Computed values

native oxide of tungsten, modeled as amorphous WO3 with 4.1 OH per nm², reaction MoCl5 → MoCl4* + Cl* at a full inhibitor layer of bis(dimethylamino)dimethylsilane (bound by SiMe2(NMe2)2 + 2 H* → SiC4H13N* + C2H7N; 2.0 per nm²), less one molecule per cell,, cell footprint 1.46 nm² by optB88-vdW//r²SCAN+rVV10 (remark: not checked against measurements; one patch of a glass that a learned potential made) → reaction energy (from the separated reactants to the adsorbed products) -1.37 eV
Ir(111), with a quarter layer of O in fcc hollows (2×2), surface Ir atom (bonded to 9 Ir, and to C of the adsorbate; 1.1 Å below the adsorbate-free surface's top heavy atom; one of 2 alike) beside intact adsorbed MgCp2, coverage 0.98 per nm² by RPBE ΔSCF on r²SCAN+rVV10 geometries (remark: its lab check passed, but had no case like this; partly dissociated, with a bond stretched by over 18%) → core-level Ir 4f7/2 binding energy (from the Fermi level, calibrated to one measured line) 60.38 eV, core-level Ir 4f7/2 binding-energy shift (relative to the substrate's own line) -0.43 eV
gas-phase reaction SiMe3(NEt2) + H2O → SiMe2(NEt2)(OH) + CH4 by CCSD(T)//PBE0-D3(BJ) (remark: not checked against measurements; the barrier from the reactants' complex may be much higher) → activation enthalpy at 298 K (one step, from separated reactants) 189.6 kJ/mol
gas-phase reaction Pt(MeCp)(CH3)3 → Pt(MeCp)(CH3) + C2H6 by ωB97M(2)//PBE0-D3(BJ) (remark: the same calculation in ωB97M-V missed its lab check on main-group barriers) → activation enthalpy at 298 K (one step) 199.4 kJ/mol
initially unpassivated molybdenum (100) surface with nitrogen adsorbed to an areal density of 7.6 atoms/nm², simulation cell with a 0.79 nm² cross-section parallel to the surface by RPBE//r²SCAN+rVV10 (remark: r2SCAN+rVV10 missed its lab check on level shifts; r2SCAN+rVV10's magnetism here may be an artefact) → work function 3.42 eV, change in work function from the unmodified surface -0.49 eV
amorphous form of InGaZnO4, O atom (of those within 4 Å) whose 1s level changes most at an O vacancy (charge 0) by LAK with a full core hole on r²SCAN geometries (remark: such values missed their lab check; a learned potential made the glass; some sites may ionize in a larger cell; some sites include a lasting rearrangement of the glass) → shift of the centroid of the O K-edge absorption (relative to the same atom without the defect, mean over the 5 sites where it's bonded to 1 In, 1 Ga and 2 Zn) -0.22 eV, shift of the centroid of the O K-edge absorption (relative to the same atom without the defect, mean over the 4 sites where it's bonded to 1 In and 3 Zn) -0.29 eV
diamond cubic Si in #227, point defect Re_i, charge 0, spin 1/2, about D2 symmetry, nucleus: Si with 4 Si at 2.35 to 2.36 Å, 4.5 Å from the atom with the most spin, mean of 4 alike, the lower in isotropic coupling's size of 2 such by hybrid DFT (HSE06) (remark: sensitive to the k-mesh) → net spin on the atom (in its Voronoi cell) 0.005 electrons, net s spin on the atom (in its PAW sphere) 0.001 electrons, net p spin on the atom (in its PAW sphere) 0.001 electrons
HBr adsorbed on clean Ge(100)-p(2×2) with tilted dimers, 4.7 molecules nm⁻², removal of one surface atom as GeBr2(g), simulation cell with a 1.28 nm² cross-section parallel to the surface by RPBE//r²SCAN+rVV10 (remark: not checked against measurements; a rebuilt layer, which a real surface needn't reach; an upper bound) → removal energy (at the easiest site found, with any ligands taken from the surface) 0.80 eV
amorphous form of Ga2O3, Ga atom (neighbours O at 1.76, 1.85 and 1.90 Å; H at 1.56 Å; nearest metal Ga at 3.10 Å; 1.56 Å from the defect) at an O vacancy holding two H (charge +2; as one H on metal and a hydroxyl; the missing O was bonded to 4 Ga; nearest metals Ga at 1.8 Å, Ga at 2.1 Å, Ga at 2.2 Å, Ga at 2.4 Å and Ga at 3.3 Å) by r²SCAN ΔSCF (remark: not checked against measurements; a learned potential made the glass; without the cell's charged background, about 0.2 eV higher per unit of positive charge) → core-level Ga 2p binding-energy shift (relative to its element's mean in the defect-free film) -0.01 eV
gaseous CH2=CF, name: 1-fluorovinyl radical by ωB97X-D3(BJ) → zero-point energy 0.846 eV, lowest harmonic wavenumber 459 cm-1, highest harmonic wavenumber 3280 cm-1
chlorine abstraction from CpTiCl3* by AlCl2* yielding CpTiCl2* and AlCl3* on the Al-terminated (110) surface of Al3Ti by RPBE//rev-vdW-DF2 (remark: this method puts whole depositions too far uphill) → reaction energy (each species adsorbed separately) -0.57 eV
gas-phase reaction SiH3(NiPr2) → SiH2(NiPr2) + H by a collision-limit estimate on ωB97M(2)//PBE0-D3(BJ) (remark: not checked against measurements) → log10 of an upper bound on the high-pressure rate constant in s⁻¹ (200 °C) -24.5, log10 of an upper bound on the high-pressure rate constant in s⁻¹ (300 °C) -17.3, log10 of an upper bound on the high-pressure rate constant in s⁻¹ (400 °C) -12.2